crystal & symmetry & system & method & remark & ΔE_sub [eV] \\
\hline
A15 Mo3Si & Pm-3n & Ta on the Mo site, 1-in-24 replacement & HSE06 hybrid DFT & doubtful: it includes the strain energy of another functional's geometry & -0.37 \\
MoRuCoSi3 & R3m & Mn substituting for Mo (4-fold site), 1 in 6 & DFT (PBEsol) & - & -0.16 \\
AuIn3SnSb (gold indium tin antimonide) & Pmm2 & Zn on the Sn site, 1-in-4 replacement & DFT (PBEsol) & - & -0.11 \\
Ta-W-Mo compound Ta3W12Mo & C2/m & Zr on the W site (site 5 of 6), 1-in-36 replacement & HSE06 hybrid DFT & doubtful & 1.05 \\
Hf2Zr3C5 (hafnium zirconium carbide) & C2/m & B on the C site (next to 4 Hf and 2 Zr), 1-in-15 replacement & SevenNet-l3i5 (machine-learned potential) & - & 0.80 \\
Nb-Au compound Nb3Au2 & I4/mmm & Pb on the Au site, 1-in-10 replacement & HSE06 hybrid DFT & doubtful: it includes the strain energy of another functional's geometry & 0.99 \\
Cs2Ni3S4 & P63/mmc & Br substituting for S (site 1 of 2), 1 in 16 & SevenNet-0+D3(BJ) (machine-learned potential) & - & 0.27 \\
Ba-Ir-Cu compound Ba2IrCu & R3m & Ag on the Cu site, 1-in-7 replacement & r²SCAN+SOC & doubtful: it includes the strain energy of another functional's geometry & 0.19 \\